First-principles data

Au3Cu7 (C2/m) | vdW-DF (remark: doubtful: it includes the strain energy of another functional's geometry) | ΔHf: 0.02 eV per atom
Ag2CuInS4 (I-42m) | HSE06 hybrid DFT (remark: doubtful: it includes the strain energy of another functional's geometry) | ΔHf: -0.19 eV per atom
Ir3P2 (P-4m2) | optB86b-vdW (remark: doubtful: it includes the strain energy of another functional's geometry) | ΔHf: -0.27 eV per atom
Co2B (I4/mcm) | revTPSS (remark: doubtful: it includes the strain energy of another functional's geometry) | ΔHf: -0.29 eV per atom
CuSc2AlO5 (P3m1) | RPA@r²SCAN | ΔHf: -2.80 eV per atom
Ag3Al2CoCu6 (Cm) | r²SCAN+rVV10 (remark: doubtful: it includes the strain energy of another functional's geometry) | ΔHf: 0.03 eV per atom
In3S2Te (P-3m1) | HSE06+D3(BJ) (remark: doubtful: it includes the strain energy of another functional's geometry) | ΔHf: -0.48 eV per atom
Bi2S4Sr (R-3m), R-3m configuration, 20% heteroatomic pairs | r²SCAN+D3(BJ) | ΔHf: -0.84 eV per atom
Mg2Cd3S5 (I-4m2) | PET-OMAD-S (machine-learned potential) | ΔHf: -0.95 eV per atom
GeO4Zr (Cmmm) | SCAN | ΔHf: -2.73 eV per atom
Co2Fe4MnNi (I4/mmm) | MACE-MPA-0 (machine-learned potential) | ΔHf: 0.05 eV per atom
Bi2InS4I (C2/m) | PET-MAD-S 1.6 (machine-learned potential) | ΔHf: -0.61 eV per atom
MgNa2SnTe4 (I-4) | PET-OMat-S (machine-learned potential) (remark: doubtful: it relaxed to a cell whose proportions differ from the given one's by over 8%) | ΔHf: -0.64 eV per atom
Cu2HfSe4Tl2 (C2/m) | mBEEF (remark: doubtful: it includes the strain energy of another functional's geometry) | ΔHf: -0.66 eV per atom
Si4TaZr5 (P4/m) | DFT (PBEsol) | ΔHf: -0.93 eV per atom
In5Al2N3As4 (R3m) | MS1 (remark: doubtful: it includes the strain energy of another functional's geometry) | ΔHf: -0.03 eV per atom
ordered Hg0.375Zn0.625S0.75Se0.25 (P3m1) | r2SCAN meta-GGA | ΔHf: -0.62 eV per atom
NiRhV2 (Cmcm) | r2SCAN meta-GGA | ΔHf: -0.26 eV per atom
TiTaCo3Ni (R3m) | r2SCAN meta-GGA (remark: doubtful) | ΔHf: -0.20 eV per atom
AgBaGa2Mg (F222) | DFT (PBEsol) | ΔHf: -0.32 eV per atom
Sc2AgCu2 (I4/mmm) | vdW-DF-cx (remark: doubtful: it includes the strain energy of another functional's geometry) | ΔHf: -0.26 eV per atom
CsKMgPb (Amm2) | PET-OMAD-S (machine-learned potential) | ΔHf: -0.13 eV per atom
HfRh6Sn (P4/mmm) | vdW-DF2 (remark: doubtful: it includes the strain energy of another functional's geometry) | ΔHf: -0.26 eV per atom
Fe6PtPd (Fm-3m) | mBEEF | ΔHf: -0.14 eV per atom
GePt4 (P-1) | PET-OMat-S (machine-learned potential) | ΔHf: -0.21 eV per atom
spinel Co3Se4 (Fd-3m) | r2SCAN meta-GGA | ΔHf: -0.27 eV per atom; vs measured: Co0.75Se (alloy, γ): formation enthalpy = -54.5 kJ/mol (298.15 K, recalculated from 700 K with estimated heat capacity, electrochemical cell EMF)
ordered Zr2PtZn0.75Hg0.25 (Immm) | MACE-MPA-0 (machine-learned potential) | ΔHf: -0.55 eV per atom
Ge6Hf2Ta (C222) | DFT (PBEsol) | ΔHf: -0.47 eV per atom
In2Pd5Sc (I4/mmm) | DFT (PBEsol) | ΔHf: -0.68 eV per atom
MgSc4Co5 (P4/mmm) | MS0 (remark: doubtful: it includes the strain energy of another functional's geometry) | ΔHf: -0.28 eV per atom
ZrTaCoSi2 (I-4m2) | rSCAN (remark: doubtful: it includes the strain energy of another functional's geometry) | ΔHf: -0.47 eV per atom
ordered Cd0.125Zn0.875 (Fm-3m) | GAM | ΔHf: 0.05 eV per atom